DFT results

At the DFT (r2SCAN) level, near-interface O vacancy in Al2SiO5/GaN(0001) (3.0 Å into the amorphous Al2SiO5 from interface 1, the Ga face, (0001), of GaN against Al2SiO5, total charge 0, reaction: the O vacancy + H2 → 2 H on its cations) (remark: one path at one site in one model; may include a change elsewhere in the stack; not checked against measurements) shows a formation energy of the initial state from the neutral site and gas-phase H2 of 0.42 eV, a TS energy referenced to the separated reactants, neutral site and gas-phase H2 of 1.22 eV and an E_FS relative to neutral site + H2(g) of -0.13 eV.